- trigonal Ge$_{3}$C(11-20) surface (space group P3m1, #156), 3.6 Å slab: PBEsol ionisation energy 4.63 eV
- rhombohedral ordered In$_{0.5}$Ga$_{0.5}$Se (space group R3m, #160), 2D sheet, N = 2 layers: LDA (remark: doubtful) ionisation energy 5.94 eV
- hexagonal LiZnSb(11-20) surface (space group P6$_{3}$mc, #186), 8.7 Å slab: PBE ionisation energy 3.94 eV
- CrCS (space group Pmn21), (100) surface, 4.3 Å film: PBEsol (remark: doubtful: the cell's symmetry or starting geometry may have kept it from a lower structure) ionisation energy 4.61 eV
- rhombohedral In$_{2}$Ga$_{2}$AlP$_{5}$(11-20) surface (space group R3m, #160), 7.9 Å slab: PBEsol ionisation energy 5.40 eV
- SnGeSeTe (space group R3m), (11-20) surface, 8.5 Å film: PBE ionisation energy 4.77 eV
- Sn2GeSeTe2 (space group P3m1), (11-20) surface, 8.5 Å film: LDA ionisation energy 4.90 eV
- chalcopyrite AgInSe$_{2}$(110) surface (space group I-42d, #122), 4.3 Å slab: PBEsol ionisation energy 5.85 eV
- YScInN$_{3}$, (010) surface slab, ca. 7 Å thick, in the ordered crystal's own setting, outermost Y sites occupied by Ga: HSE06 ionisation energy 5.12 eV
- hexagonal ordered In$_{0.5}$Ga$_{0.5}$Te (space group P6$_{3}$mc, #186), 2D sheet, 1 monolayer: LDA (remark: doubtful) ionisation energy 5.49 eV
- thortveitite (Sc2Si2O7) (space group C2/m), (110) surface, 15.2 Å film: HSE06 ionisation energy 8.38 eV
- pseudobrookite-type MgTi$_{2}$O$_{5}$(001) surface, 10.1 Å slab: PBE ionisation energy 6.13 eV
- monoclinic Pb$_{3}$Cd$_{2}$Se$_{5}$(010) surface (space group C2/m, #12), 9.0 Å slab: r2SCAN ionisation energy 4.83 eV
- HfZrPtS$_{6}$, neutral V$_\text{Hf}$ in a sheet, 36-site supercell: optB88-vdW ionisation energy 6.75 eV
- monoclinic WSeTe (space group Pm, #6), 2D sheet, 1 monolayer: PBE+D3(BJ) ionisation energy 4.79 eV
- monoclinic SnMgO$_{2}$(010) surface (space group P2$_{1}$/m, #11), 7.0 Å slab: HSE06@PBE ionisation energy 5.33 eV
- CuPt-ordered InAs$_{0.5}$Sb$_{0.5}$(11-20) surface (space group R3m, #160), 11.1 Å slab: PBE ionisation energy 4.56 eV
- rhombohedral CdZnSeTe(11-20) surface (space group R3m, #160), 6.6 Å slab: PBE ionisation energy 5.47 eV
- monoclinic wolframite ScNbO$_{4}$(001) surface, 7.6 Å slab: HSE06 ionisation energy 7.50 eV
- Hf2N2O (space group C2/c), (001) surface, 7.2 Å film: LAK ionisation energy 7.44 eV
- PbS, 2D sheet: HSE06 ionisation energy 4.65 eV
- cubic Ag$_{2}$O(111) surface (space group Pn-3m, #224), 8.3 Å slab: PBE+D3(BJ) ionisation energy 5.03 eV
- chalcopyrite CuGaSe$_{2}$(110) surface, 6.0 Å slab: rev-vdW-DF2 ionisation energy 5.38 eV
- Nb2O5 (space group P21/m), sheet, 2 layers: optB88-vdW ionisation energy 9.57 eV [experimental value: Nb2O5 (phase not stated): ionisation energy = 7.79 eV]
- rhombohedral ordered GaP$_{0.8}$As$_{0.2}$(11-20) surface (space group R3m, #160), 3.9 Å slab: PBE+D3 ionisation energy 5.41 eV
- Al$_{2}$O$_{3}$, (0001) surface slab, thickness ≈ 9 Å: SCAN ionisation energy 7.00 eV
- monoclinic YSc$_{5}$N$_{6}$(100) surface (space group C2/m, #12), 6.9 Å slab: PBE ionisation energy 3.70 eV
- GeSe2 (space group I-42d), (110) surface, 12.8 Å film: HSE06 ionisation energy 6.81 eV
- trigonal BaZrS$_{3}$(11-20) surface (space group P3m1, #156), 8.9 Å slab: WC ionisation energy 4.38 eV
- orthorhombic Mg$_{5}$SSe$_{3}$Te(100) surface (space group Imm2, #44), 8.6 Å slab: AM05 ionisation energy 5.33 eV
- monoclinic In$_{6}$Se$_{5}$S (space group Cm, #8), 2D sheet, 1 monolayer: PBE+D3(BJ) (remark: doubtful) ionisation energy 6.02 eV
- cubic Cu$_{4}$OSe(110) surface (space group P-43m, #215), 13.2 Å slab: PBE ionisation energy 5.07 eV